Simulation summary

We ran optB88-vdW//rev-vdW-DF2 on HBr adsorbed on Si/Ti-terminated C54-TiSi2(131) (axes a < b < c) (remark: the same calculation in rev-vdW-DF2 missed its lab check on binding energies; some starts fell apart, so it may be short-lived) and found that its harmonic free energy of adsorption at 10 Pa (200 °C) is 0.32 eV, its harmonic free energy of adsorption at 10 Pa (300 °C) is 0.53 eV and its harmonic free energy of adsorption at 10 Pa (400 °C) is 0.73 eV.
When Al(CH3CH(CH2)CH3)2(acac) adsorbed on Al-terminated NiAl(100) (acac: acetylacetonate) is calculated with rev-vdW-DF2 (remark: this method missed its lab check on binding energies), the harmonic free energy of adsorption at 10 Pa (200 °C) is -1.81 eV, the harmonic free energy of adsorption at 10 Pa (300 °C) is -1.45 eV and the harmonic free energy of adsorption at 10 Pa (400 °C) is -1.11 eV.
We ran r2SCAN+rVV10//rev-vdW-DF2 on P(CH₃)₃ adsorbed on θ-CuAl₂(101) (Al/Cu-terminated) (remark: the same calculation in rev-vdW-DF2 missed its lab check on binding energies) and found that its harmonic free energy of adsorption at 10 Pa (200 °C) is -0.21 eV, its harmonic free energy of adsorption at 10 Pa (300 °C) is 0.04 eV and its harmonic free energy of adsorption at 10 Pa (400 °C) is 0.28 eV.
We ran optB88-vdW//rev-vdW-DF2 on CH₂CCHCCH on the (100) surface of iridium (remark: the same calculation in rev-vdW-DF2 missed its lab check on binding energies) and found that its harmonic free energy of adsorption at 10 Pa (200 °C) is -3.90 eV, its harmonic free energy of adsorption at 10 Pa (300 °C) is -3.56 eV and its harmonic free energy of adsorption at 10 Pa (400 °C) is -3.23 eV.
When Co(iPr-dad)2 adsorbed on Co/Si-terminated CoSi2(110) (iPr-dad: 1,4-diisopropyl-1,4-diazabutadiene) is calculated with rev-vdW-DF2 (remark: this method missed its lab check on binding energies), the harmonic free energy of adsorption at 10 Pa (200 °C) is 0.03 eV, the harmonic free energy of adsorption at 10 Pa (300 °C) is 0.37 eV and the harmonic free energy of adsorption at 10 Pa (400 °C) is 0.70 eV.
When SiF₂ adsorbed on the Si-terminated HfSi(210) surface (b < c < a) is calculated with rev-vdW-DF2 (remark: this method missed its lab check on binding energies), the harmonic free energy of adsorption at 10 Pa (200 °C) is -0.60 eV, the harmonic free energy of adsorption at 10 Pa (300 °C) is -0.35 eV and the harmonic free energy of adsorption at 10 Pa (400 °C) is -0.09 eV.
When Ru(acac)2(CO)2 adsorbed on Al-terminated RuAl(100) (acac: acetylacetonate) is calculated with r2SCAN+rVV10//rev-vdW-DF2 (remark: the same calculation in rev-vdW-DF2 missed its lab check on binding energies), the harmonic free energy of adsorption at 10 Pa (200 °C) is -2.88 eV, the harmonic free energy of adsorption at 10 Pa (300 °C) is -2.54 eV and the harmonic free energy of adsorption at 10 Pa (400 °C) is -2.20 eV.
We ran optB88-vdW//rev-vdW-DF2 on ZrF₃/D0_23-ZrAl₃(110) (Al-terminated) (remark: the same calculation in rev-vdW-DF2 missed its lab check on binding energies) and found that its harmonic free energy of adsorption at 10 Pa (200 °C) is -1.34 eV, its harmonic free energy of adsorption at 10 Pa (300 °C) is -1.06 eV and its harmonic free energy of adsorption at 10 Pa (400 °C) is -0.79 eV.